compound; space group; system; functional; remark; result
Cd8P15Te; #1; -; r²SCAN-L; -; "calculated widest gap near the Fermi level 1.052 eV; calculated gap between filled and empty levels 0.000 eV"
W3MoSe4Te4; #187; neutral missing Se atom (VSe) (next to 3 Mo), 48 atoms per supercell, pure elements as reference; PET-OMat-S (machine-learned potential); doubtful: it includes the strain energy of another functional's geometry; defect formation energy 3.1 eV